Simulation summary

[HSE06 on r²SCAN geometries] amorphous Ga-Zn oxide (Ga:Zn = 1:5), O vacancy holding one H (charge 0; as H on metal; the missing O was bonded to 2 Ga and 1 Zn; nearest metals Ga at 1.8 Å, Ga at 1.8 Å, Zn at 1.9 Å, Zn at 3.3 Å and Zn at 3.4 Å) (remark: not checked against measurements; a learned potential made the glass; it may ionize in a larger cell; this form is never the stable one in HSE06): overall ESR hyperfine broadening from In, Ga and H nuclei (standard deviation σ) = 122.8 mT, standard deviation of the full EPR spectrum due to In, Ga and H hyperfine splittings excluding the largest-contributing nucleus = 2.6 mT, fractional spin participation ratio in a supercell of approximately 150 atoms = 0.027